Computed values

At the DFT (PBEsol) level, CsPbI3 (P4/mbm) (remark: doubtful) shows a relative energy E$_{rel}$ (reference: Pm$\bar{3}$m structure) of -26.19 meV/atom.

According to Tersoff (force field), silicon dioxide (SiO$_2$) (C2/c) ((010)-plane biaxial strain: +1.6%) has an energy relative to the unstrained structure of 3.038 meV/atom and a mean in-plane stress σ$_∥$ (positive = tensile) of 1.906 GPa.

At the rSCAN level, ordered Sn$_{0.6}$Ge$_{0.3}$Si$_{0.1}$ (R3m) ((0001)-plane biaxial strain: -0.8%) shows a D(E) averaged from about 0.2 eV below to about 0.2 eV above E$_F$ of 0.123 states/eV per atom.

At the DFT (PBE) level, BaSrMg$_4$Bi$_4$ (P$\bar{3}$m1) shows a cell parameter a of 4.886 Å, a c of 16.36 Å, a density of 5.684 g/cc and an avg. NN distance r$_{NN}$ of 3.089 Å.

At the DFT (PBE) level, NbTaC (P3m1) shows a density of 11.25 g/cc, an avg. NN distance r$_{NN}$ of 2.196 Å, a cell parameter a of 3.129 Å, a c of 4.975 Å and an average Nb-site bond length (3 nearest neighbors) of 2.202 Å.

According to r2SCAN meta-GGA, Mo2C (Pbcn) (+1% biaxial strain in the (001) plane) has a D(E) averaged from about 0.4 eV below to about 0.4 eV above E$_F$ of 0.557 states/eV per atom.

According to mBJ, GaAlO3 (Cm) (-3% biaxial strain in the (001) plane) has a harmonic mean of the directional hole effective masses of 3.193 m0.

At the Stillinger-Weber (force field) level, Cd$_3$HgTe$_2$Se$_2$ (Pm) (remark: without LO-TO splitting) shows an ω$_{max}$(Γ) of 241 1/cm.

According to PET-OMat-S (machine-learned potential), ordered Sn$_{0.25}$Ge$_{0.625}$Si$_{0.125}$ (P3m1) (+1.5% axial strain in the [0001] direction) has a cell volume per atom of 26.8 Å^3/atom.

According to DFT (PBEsol), Y$_3$AlN$_4$ (R$\bar{3}$m) (lattice fixed to that of Y$_3$ScN$_4$) has a computed bandgap of 0.38 eV.

At the DFT (PBE) level, CaMn$_2$O$_3$ (Cmmm) shows a D(E) averaged from about 0.2 eV below to about 0.2 eV above E$_F$ of 0.406 states/eV per atom, a spin polarization near E$_F$ of -39.97 % and a largest single-site spin moment (m$_{max}$) of 3.270 μ_B.

At the r2SCAN meta-GGA level, VCuBr2F (P2/m) shows a d$_{min}$(Cu–first shell) of 2.548 Å and a first-shell Cu bond distance (max.) of 2.548 Å.